- IrSi (iridium monosilicide) in Pnma, Os dopant on a Si site (Os_Si): r2SCAN meta-GGA (remark: not checked against measurements) solution energy (against bulk Os and bulk Si) 3.92 eV
- RuSi in Pm-3m, He trapped at a vacancy of Si, He next to 8 Ru and 6 Si, including the vacancy's formation, He taken from He gas, removed Si referred to the pure element: r2SCAN meta-GGA (remark: not checked against measurements) solution energy (without zero-point energy) 1.79 eV, solution energy (with zero-point energy) 1.89 eV
- VN (vanadium(III) nitride) in P-6m2, fluorine trapped by the nitrogen vacancy, F neighbouring 6 V and 8 N, vacancy creation included, F from HF precursor giving off H2, N removed to its elemental phase: r2SCAN meta-GGA (remark: not checked against measurements) solution energy (without zero-point energy) 2.97 eV, solution energy (with zero-point energy) 2.93 eV
- OsAl in Pm-3m, I trapped at a vacancy of Al, I next to 8 Os and 6 Al, including the vacancy's formation, I taken from HI with release of H2, removed Al referred to the pure element: r2SCAN meta-GGA (remark: not checked against measurements) solution energy (without zero-point energy) 4.94 eV, solution energy (with zero-point energy) 4.96 eV
- Ni3Si (trinickel silicide) in Pm-3m, W dopant on a Si site (W_Si): PBEsol on r2SCAN geometries (remark: not checked against measurements) solution energy (against bulk W and bulk Si) 1.80 eV
- ScAl in Pm-3m, Ru dopant on a Sc site (Ru_Sc), chemical-potential range limited by precipitation of the pure elements or by vacancies forming spontaneously, without other compounds as competing phases: optB86b-vdW on r2SCAN geometries (remark: not checked against measurements; may not be converged with the cell's size) solution energy (Sc-rich, Ru from bulk Ru) 0.59 eV, solution energy (Al-rich, Ru from bulk Ru) -0.36 eV
- glassy CaMgSi2O6, one triplet O2 molecule, most favorable site in one cell, center to nearest glass atom 2.45 Å before insertion, shortest contact after insertion 2.63 Å for O–O: rev-vdW-DF2 on r2SCAN+rVV10 geometries (remark: not checked against measurements; a learned potential made the glass; the search can miss sites where the gas takes an electron or reacts) solution energy (from the free gas, negative if bound) 0.05 eV
- MoC (molybdenum monocarbide) in P-6m2, Fe dopant on a Mo site (Fe_Mo), chemical-potential range limited by precipitation of the pure elements or by vacancies forming spontaneously, without other compounds as competing phases: optB86b-vdW on r2SCAN geometries (remark: not checked against measurements) solution energy (Mo-rich, Fe from bulk Fe) 1.66 eV, solution energy (C-rich, Fe from bulk Fe) 1.21 eV
- PtAl2 (platinum dialuminide) in Fm-3m, sulfur trapped by the platinum vacancy, S coordination: 8 Al, incl. E_f(V_Pt) vs. elemental Pt, S source: H2S, H2 released: r2SCAN meta-GGA (remark: not checked against measurements) solution energy (without zero-point energy) 1.47 eV, solution energy (with zero-point energy) 1.36 eV
- Ta4N3 in I4/mmm, Be dopant on a N site (Be_N), rocksalt superstructure with ordered vacancies, minimum over the inequivalent sites: RPBE on r2SCAN geometries (remark: not checked against measurements) solution energy (against bulk Be and N2) 3.01 eV
- an extra Mo atom in amorphous MgAl2O4, charge 0, mean over cells' lowest sites: r2SCAN meta-GGA (remark: not checked against measurements; a learned potential made the glass) solution energy (against bulk Mo) 5.36 eV, solution energy (against a free Mo atom) -0.26 eV
- gold interstitial in amorphous Ni60Nb40, starting positions at the largest voids, after relaxation, mean over sites: PBEsol on r2SCAN geometries (remark: not checked against measurements; a learned potential made the glass) solution energy (against bulk Au) 0.81 eV, solution energy at the easiest hop's saddle (against bulk Au) 1.99 eV
- MoSi2 (moly disilicide) in I4/mmm, interstitial Sb atom (Sb_i): PBEsol on r2SCAN geometries (remark: not checked against measurements; may not be converged with the cell's size; it pushes an atom of Si off its site) solution energy (against bulk Sb) 7.36 eV
- RhAl (rhodium aluminide) in Pm-3m, Re dopant on a Rh site (Re_Rh), chemical-potential range limited by precipitation of the pure elements or by vacancies forming spontaneously, without other compounds as competing phases: optB86b-vdW on r2SCAN geometries (remark: not checked against measurements) solution energy (Rh-rich, Re from bulk Re) 1.59 eV, solution energy (Al-rich, Re from bulk Re) -0.14 eV
- RuTi in Pm-3m, Li dopant on a Ti site (Li_Ti): r2SCAN meta-GGA (remark: not checked against measurements; may not be converged with the cell's size) solution energy (against bulk Li and bulk Ti) 1.71 eV
- TaSi2 (tantalum disilicide) in P6_222, Be dopant on a Ta site (Be_Ta), chemical-potential range limited by precipitation of the pure elements or by vacancies forming spontaneously, without other compounds as competing phases: PBEsol on r2SCAN geometries (remark: not checked against measurements) solution energy (Ta-rich, Be from bulk Be) 3.44 eV, solution energy (Si-rich, Be from bulk Be) 1.69 eV
- IrO2 in P42/mnm, Co on Ir's site, rich limits set by the pure elements or spontaneous vacancies, ignoring other compounds: optB86b-vdW on r2SCAN geometries (remark: not checked against measurements) solution energy (Ir-rich, Co from bulk Co) -0.45 eV, solution energy (O-rich, Co from bulk Co) -3.29 eV
- silver interstitial in amorphous La2Si2O7, q = +1, midgap Fermi level, mean over the most stable site in each supercell: DD-PBE0 on r2SCAN geometries (remark: not checked against measurements; a learned potential made the glass; the glass settled further in some cells) solution energy (against a free Ag atom) -1.41 eV
- W (wolfram) in Pm-3n, substitutional Ga dopant (Ga_W), most stable of the symmetry-inequivalent sites: r2SCAN meta-GGA (remark: not checked against measurements) solution energy (against bulk Ga) 0.56 eV
- NiSi2 in Fm-3m, Li on Ni's site: r2SCAN meta-GGA (remark: not checked against measurements) solution energy (against bulk Li and bulk Ni) 2.78 eV
- Ta2AlC in P6_3/mmc, Pt dopant on a C site (Pt_C): PBEsol on r2SCAN geometries (remark: not checked against measurements) solution energy (against bulk Pt and diamond) 6.87 eV
- Ru2Al3 in I4/mmm, Mn on Al's site, the lowest of the inequivalent sites: optB86b-vdW on r2SCAN geometries (remark: not checked against measurements) solution energy (against bulk Mn and bulk Al) 1.22 eV
- ZrSi2 in Cmcm, interstitial Be: r2SCAN meta-GGA (remark: not checked against measurements) solution energy (against bulk Be) 0.90 eV